DFT results

| Compound | Symmetry | Case | Method | Remark | Result |
|---|---|---|---|---|---|
| reaction Sc(MeCp)3* → Sc(cyclo[C(CH2)CHCHCHCH])(MeCp)2* + H* on Al/Sc-terminated Al3Sc(111) precovered with 6.9 H per nm² | - | in-plane cell area 2.03 nm² | rev-vdW-DF2 | this method missed its lab check on clean surfaces' barriers; the barrier may be too high, as the path starts above the reactants' lowest state; the search may have missed a lower arrangement of the layer | transition-state energy relative to that on the clean surface, both referenced to the gas phase 0.58 eV |
| ordered Hf₀.₅Zr₀.₅O₂ | #7 | complex of a Ga dopant on a Hf site and a Ta dopant on a Hf site (Ga_{Hf}–Ta_{Hf}), atomically ordered alloy, global-minimum geometry for each charge state q | DD-r2SCAN | not checked against measurements | V_rel (q = -1, E_F = VBM) -1.6 Å^3; charge-state -1 relaxation volume, Fermi level pinned to the conduction band edge -3.8 Å^3 |